At the r2SCAN meta-GGA level, La2NiRh [#38] shows a ħω_p (intraband, unscreened) of 4.34 eV, a smallest principal value of unscreened ħω_p of 3.60 eV, a lowest volume plasmon energy Ep of 10.35 eV, a solar absorptance of an opaque sample of 42 %, a daylight transmittance of a 10 nm film of 19 % and a hyperbolic bandwidth of 0.00 eV.
According to r2SCAN meta-GGA, B2Mo2Ta [#127] has a ħω_p (intraband, unscreened) of 5.07 eV, a smallest principal value of unscreened ħω_p of 4.60 eV, a solar absorptance of an opaque sample of 40 %, a daylight transmittance of a 10 nm film of 21 %, a hyperbolic bandwidth of 0.00 eV and an interband ε2 averaged over 800–2500 nm of 40.